When gaseous TiCl3(hfac) (name: trichloro(hexafluoroacetylacetonato)titanium) is calculated with ωB97M-V//ωB97X-D3(BJ), the Ti 3d component of the MO hosting the attached electron after geometry relaxation of the anion is 77 %, the Cl 3p component of the MO hosting the attached electron after geometry relaxation of the anion is 12 %, the contribution from outside the free atoms' occupied shells to the extra electron's orbital in the optimised anion is 8 % and the excess-electron orbital RMS radius (optimised anion) is 1.2 Å.